DFT results

## In0.375Ga0.625As/In0.3125Al0.6875As0.9375P0.0625 on In0.375Ga0.625As(001)
HSE06 with spin–orbit coupling results
electron barrier from In₀.₃₇₅Ga₀.₆₂₅As into In₀.₃₁₂₅Al₀.₆₈₇₅As₀.₉₃₇₅P₀.₀₆₂₅: 0.778 eV
hole barrier from In₀.₃₇₅Ga₀.₆₂₅As into In₀.₃₁₂₅Al₀.₆₈₇₅As₀.₉₃₇₅P₀.₀₆₂₅: 0.355 eV
calculated band gap of In₀.₃₇₅Ga₀.₆₂₅As: 0.743 eV
calculated band gap of In₀.₃₁₂₅Al₀.₆₈₇₅As₀.₉₃₇₅P₀.₀₆₂₅: 1.88 eV

## Tc4N (space group C2/m), (001) surface
r²SCAN results
E_surf: 1.9 J m-2

## film of In(101) on rock salt-type ZrC(001)
r²SCAN+rVV10 results
work of separation W_sep: 1.66 J m-2
W_ad (capped at 2γ_metal): 1.03 J m-2
equilibrium wetting angle θ_eq: 0 °
metal–substrate distance: 2.55 Å

## P63/mcm Nb5N6(10-10) on Fm-3m PbTe(100)
r²SCAN+rVV10 results
remark: this method failed a lab check: work of separation
work of separation W_sep: 1.74 J m-2

## Fm-3m Cu(100) on C2/m Hf2Te(001)
r²SCAN+rVV10 results
work of separation W_sep: 1.86 J m-2
d_min (film–substrate): 2.65 Å
contact potential: 1.18 eV

## trigonal MgI₂(0001)/trigonal Ge₂As₂Te₅(0001)
r²SCAN+rVV10 results
work of separation W_sep: 0.245 J m-2
d_min (film–substrate): 4.17 Å
interface dipole potential: -0.155 eV

## GaN–AlₓGa₁₋ₓN (x = 0.5625) heterointerface, strained to Al₀.₅₆₂₅Ga₀.₄₃₇₅N (0001)
HSE06 with spin–orbit coupling results
electron barrier from GaN into Al₀.₅₆₂₅Ga₀.₄₃₇₅N: 0.682 eV
calculated band gap of GaN: 3.29 eV
calculated band gap of Al₀.₅₆₂₅Ga₀.₄₃₇₅N: 4.47 eV

## hexagonal Hf₃Al₃C₅(0001)/zinc-blende ZnTe(110)
r²SCAN+rVV10 results
d_min (film–substrate): 2.42 Å
interface dipole potential: -1.35 eV